First-principles data

With r2SCAN+rVV10, we obtain for the band of the Si-O stretch of O bonded to Ru and Si (one mode per cell) at the reacting site after the step O-Ru(C5H5)* + H2O + H2O → O-Ru(OH)* + CpH + H2O (earlier: RuCp2 binds at O-H and loses Cp as CpH) on alpha-cristobalite SiO2 (101) surface carrying 4.9 × 10¹⁴ single silanols/cm² (1.6 nm² surface cell) (remark: such values missed their lab check in r2SCAN+rVV10; the product may have lower forms) a harmonic vibrational frequency of 1037 cm^-1 and a harmonic freq. (deuterated, H → D) of 1036 cm^-1.